Calculated properties

[PBE0-D3(BJ)//ωB97X-D3(BJ)] the gas-phase dissociative ionization e⁻ + SiH3(nPr) → SiH2(nPr)⁺ + H + 2 e⁻ (remark: not checked against measurements): thermochemical threshold Eth(0 K) = 10.67 eV
[ωB97M-V/C-PCM//B3LYP-D4] Si(NH2)3–NHSi(CH3)3 + H2O (aqueous Si–N cleavage assisted by H3PO4, SiCN cluster model), 3 extra explicit H2O, [etchant] = 1 M, associative pathway (remark: this method missed its lab check): Gibbs free energy change from the separated reactants to the product complex at 25 °C = -101.0 kJ/mol
[r2SCAN+rVV10] Hf(OMe)4 adsorbed on bare β-Mo2N(001), coverage 0.69 per nm², intact (remark: this method missed its lab check; counts from the monomer, though the vapour can be largely dimers; the surface is metastable, as it has a lower form): adsorption energy E_ads (negative = exothermic) = -4.29 eV
[HSE06 + one-dimensional multiphonon theory] monoclinic HfO2 [P21/c], complex formed by hydrogen in an interstitial position and a substitutional fluorine impurity at the oxygen site, O site surrounded by 3 Hf atoms averaging 2.08 Å away, m_tot(q = +2) = 0 μB, m_tot(q = +1) = 1 μB (remark: one charge is never the lowest (negative U); the pair isn't bound at some charges; from an extrapolated curve; near or past the s-wave limit, so it only shows fast capture; such values missed their lab check badly, and real capture can be far faster): electron capture cross section by direct multiphonon emission at 300 K for the defect in charge state +2 = 2.8e-13 cm², electron capture cross section by direct multiphonon emission at 150 K for the defect in charge state +2 = 2.8e-13 cm², electron capture cross section by direct multiphonon emission at 450 K for the defect in charge state +2 = 2.8e-13 cm², electron capture coefficient Cn at 300 K by direct multiphonon capture, initial charge state +2 = 2.6e-06 cm³/s, activation energy of the electron capture cross-section near 300 K, charge state +2 = 0.00 eV
[DFT (PBEsol)] aluminum nitride AlN, interstitial sodium diffusion, path: the lowest for long-range travel within one plane, charge +1 (remark: depends on the cell's size; not checked against measurements): migration energy = 1.31 eV, activation volume for migration (positive when the barrier increases with pressure) = 4.2 Å3, biaxial strain sensitivity of the activation energy for migration, (001) plane, tension positive = 104 meV/%, smallest signed change in migration barrier per unit tensile strain over all orientations, uniaxial stress along [100] = 36 meV/%, maximum strain derivative of the migration barrier over orientations, uniaxial stress along [100] (tensile strain positive) = 38 meV/%
[ωB97X-D3(BJ)] gaseous ZrCl2(OiPr), name: dichloro(isopropoxo)zirconium: r(Zr-Cl) (center to ligand) = 2.359 Å, Zr–O distance = 1.883 Å, Cl-Zr-Cl bond angle = 124 °, θ_Cl-Zr-O = 118 °
[HSE06 hybrid DFT] LaIr2Ge2 [P4/nmm], r2SCAN structure: ballistic conductance per unit area across the (001) plane = 0.177 ×10¹⁵ S/m², ballistic conductance per unit area across the (100) plane = 0.545 ×10¹⁵ S/m², ballistic conductance per unit area across the (110) plane = 0.530 ×10¹⁵ S/m², ballistic conductance per unit area across the (101) plane = 0.515 ×10¹⁵ S/m², ballistic conductance per unit area across the (111) plane = 0.514 ×10¹⁵ S/m²
[DD-RSH-CAM] rutile MgF2 [P42/mnm], chlorine in an interstitial position (remark: a lower state may be missing; the guest may have taken a host atom's site; a further charge may be stable; the carriers may be the host's own; a charge may not be stable; this method missed its lab check): highest stable charge q = 3 e